Computed values

We ran rev-vdW-DF2//r2SCAN+rVV10 on the reaction O-Mn(EtCp)* + NH3 → O-Mn(NH2)* + EtCpH (co-reactant's ligand exchange; following O-H* + Mn(EtCp)2 → O-Mn(EtCp)* + EtCpH; the grafted Mn is bonded to one O and one OH of the surface) on alpha-cristobalite SiO2 (101) surface, single silanol coverage 4.9 /nm² (surface cell area 1.63 nm²) (remark: r2SCAN+rVV10 missed its lab check on barriers; a lower path may exist) and found that its activation barrier (from the adsorbed state) is 1.28 eV and its transition-state energy (relative to the separated reactants) is 0.45 eV.

When an O atom (bonded to 2 Ga and 1 Zn; 2.90 Å from the defect) at interstitial H (charge +1; as a hydroxyl; nearest metals Ga at 2.4 Å, Ga at 2.5 Å, Zn at 2.5 Å, Ga at 2.6 Å and Ga at 3.4 Å) in a-GaZnO (Ga:Zn = 2:1) is calculated with HSE06 on r2SCAN geometries (remark: such values missed their lab check; a learned potential made the glass; includes a lasting rearrangement of the glass), the quadrupole coupling C_Q of ¹⁷O is 6.54 MHz.

We ran PBEsol on r2SCAN geometries on Os migration by the vacancy mechanism in NbAl3 [I4/mmm] (on Al's site, paired with a vacancy of Al) (remark: not checked against measurements; activation energies built on it missed their lab check) and found that its migration barrier (within the (001) plane) is 1.25 eV, its upper bound on the migration barrier (in all three dimensions) is 1.59 eV and its top of the highest hop in which the guest moves (above the lowest guest-vacancy pair) is 1.25 eV.

We ran PBEsol on the band of the bend of OH bonded to Ga (mixed with the bend of OH bonded to two Zn; one mode per cell) at the reacting site before the step O-SiH3* + H2O → O-SiH2(OH)* + H2 (earlier: SiH3(NiPr2) binds at O-H and loses NiPr2 as HNiPr2) on amorphous InGaZnO4 with a surface OH density of 6.9 nm⁻² (1.2 nm² supercell) (remark: not checked against measurements; one small patch, and a learned potential made the glass) and found that its infrared intensity (per cell, field normal to the surface) is 8.7 km/mol.

When an O atom (bonded to C) of intact adsorbed CO on NH-terminated TiN(111) (1 ML of NH on the sites of the next N layer) (coverage = 1.08/nm2) is calculated with RPBE ΔSCF on r2SCAN+rVV10 geometries (remark: not checked against measurements; an idealized termination; a bond of the surface opens; the hole is probably overscreened in this small cell), the core-level O 1s binding-energy shift (relative to O bonded to C in gaseous CO, after adding the adsorbate-free surface's work function) is -6.57 eV.

When Ca on Ga's site next to a vacancy of O in β-Ga2O3 [C2/m] (on the O site with 3 Ga neighbours at a mean 1.91 Å and the Ga site with 6 O neighbours at a mean 2.00 Å, net spin 1 μB at charge +2 and 0 μB at charge +1, in a metastable form at charge +2) is calculated with HSE06 (remark: the host also self-traps holes; from an extrapolated curve; such barriers missed their lab check, and real ones can be far lower), the Marcus capture barrier (hole capture at charge +1) is 0.17 eV.

When Be on C's site next to Sn on C's site in C [Fd-3m] (charge -1, spin 1/2, about C3v symmetry) is calculated with DD-PBE0 on HSE06 geometries, the net spin on all the Be atoms is 0.22 electrons, the net spin on all the C atoms is 0.58 electrons and the net spin on all the Sn atoms is 0.20 electrons.

When a Ga atom (bonded to 4 O at 1.77 to 1.88 Å) in amorphous Ga-Zn oxide (Ga:Zn = 5:1) (defect-free, quenched sample 7) is calculated with r2SCAN (remark: such values missed their lab check; a learned potential made the glass), the quadrupole coupling C_Q of ⁷¹Ga is -21.0 MHz and the field-gradient asymmetry η is 0.76.

We ran rev-vdW-DF2 on CoCp(CO)2 adsorbed on Si-terminated CoSi2(111) precovered with 6.1 Co per nm² (1.49 nm² surface supercell) (remark: an adsorbed state may be short-lived; it may split as it lands) and found that its shortest bond from adsorbate Co to surface Co is 2.46 Å, its shortest bond from adsorbate C to surface Co is 1.83 Å, its longest Co-C bond length within the adsorbate is 2.17 Å, its longest C-C bond length within the adsorbate is 1.47 Å and its C-O bond length within the adsorbate is 1.18 Å.

We ran DD-r2SCAN on a complex of a Si atom occupying an Y lattice site and interstitial O in C-type yttrium(III) oxide (ground-state configuration in each charge state) (remark: not checked against measurements) and found that its lowest principal value of the elastic dipole (positive if it expands the crystal) (charge -1, Fermi level at the valence band top) is -4.7 eV, its middle principal value of the elastic dipole (positive if it expands the crystal) (charge -1, Fermi level at the valence band top) is -1.5 eV and its highest principal value of the elastic dipole (positive if it expands the crystal) (charge -1, Fermi level at the valence band top) is 15.9 eV.

We ran r2SCAN ΔSCF on r2SCAN+rVV10 geometries on a C atom (in C9H24HfN3; bonded to 2 H, N and C; one of 3 alike) of the adsorbed product of the step O-H* + Hf(NEtMe)4 → O-Hf(NEtMe)3* + HNEtMe on chlorinated α-Al2O3(0001), with 5.1 terminal Cl and 5.1 bridging OH per nm² (coverage 0.73 per nm²) (remark: not checked against measurements; the product may have lower forms) and found that its core-level C 1s binding-energy shift (relative to C bonded to 2 H, N and C in gaseous Hf(NEtMe)4) is 1.48 eV, its initial-state part of the C 1s shift (relative to C bonded to 2 H, N and C in gaseous Hf(NEtMe)4) is 2.33 eV and its final-state (screening) part of the C 1s shift (relative to C bonded to 2 H, N and C in gaseous Hf(NEtMe)4) is -0.85 eV.

When the surface step Si3H8* + I* → SiH3SiH2SiH2* + HI* on the Si-terminated TaSi2(10-12) surface carrying 6.5 preadsorbed I per nm² (1.53 nm² surface supercell) is calculated with r2SCAN+rVV10//rev-vdW-DF2 (remark: the same calculation in rev-vdW-DF2 missed its lab check on clean surfaces' barriers; the surface itself rearranges; an adsorbed state may be short-lived; it may split as it lands; the barrier may be too high, as the path starts above the reactants' lowest state; the layer rearranges into a higher form than its reference, and a lower one may exist; the search may have missed a lower arrangement of the layer; a lower path, on which other bonds change too, may exist), the activation barrier from the separately adsorbed reactants is 2.35 eV.

We ran HSE06 on a complex of an Al atom occupying a Si lattice site and a Be atom occupying a Si lattice site in 4H-silicon carbide [No. 186] (ground-state configuration in each charge state) (remark: the spin is unsure; the pair may not be bound; its two charges lie on unlike sites or axes; not checked against measurements) and found that its transition level above the valence band top at a hydrostatic volume change of -1.5% (-1/-2) is 0.947 eV, its transition level above the valence band top at a hydrostatic volume change of +1.5% (-1/-2) is 0.929 eV, its transition level above the valence band top at -2% biaxial strain in the (001) plane (-1/-2) is 1.036 eV, its transition level above the valence band top at +2% biaxial strain in the (001) plane (-1/-2) is 0.714 eV, its transition level above the valence band top at -1% strain under uniaxial stress along [100] in the most favourable orientation (-1/-2) is 0.930 eV and its transition level above the valence band top at +1% strain under uniaxial stress along [100] in the most favourable orientation (-1/-2) is 0.886 eV.

We ran r2SCAN on r2SCAN+rVV10 geometries on the reaction Si-O + H2 → Si-H + H-O of one molecule with one Si-O bond in a-SiOₓ (x = 1.5, Si44O66 model) (attack on Si bonded to 3 O and 1 Si at one representative 1.63 Å bond, leaving O bonded to 2 Si, 146° bond angle at that O) (remark: not checked against measurements; the glass is a bond-switching model) and found that its energy of the molecule beside the bond before it reacts (relative to the free gas and the empty glass) is 0.00 eV.

We ran HSE06 on r2SCAN geometries on an O atom (bonded to 1 In and 2 Ga; 2.77 Å from the defect) at interstitial H (charge -1; as H on metal; nearest metals Ga at 1.5 Å, Ga at 2.6 Å, Ga at 2.6 Å, In at 2.9 Å and Zn at 3.2 Å) in amorphous In-Ga-Zn oxide (In:Ga:Zn = 1:4:1) (remark: such values missed their lab check; a learned potential made the glass; usually not the lowest form at this charge; includes a lasting rearrangement of the glass) and found that its quadrupole coupling C_Q of ¹⁷O is 3.75 MHz.

When the reaction 1/2 Cl2(g) → Cl(surface) on initially clean Pd(100) after adsorption of 9.9 Cl atoms per nm² (surface unit cell of 1.21 nm²) is calculated with r2SCAN+rVV10 (remark: this method missed its lab check; its electronic state is in doubt; r2SCAN+rVV10's magnetism here may be an artefact), the mean reaction energy (from zero up to this coverage) is -1.67 eV and the mean reaction energy (from 6.6 per nm² up to this coverage) is -0.79 eV.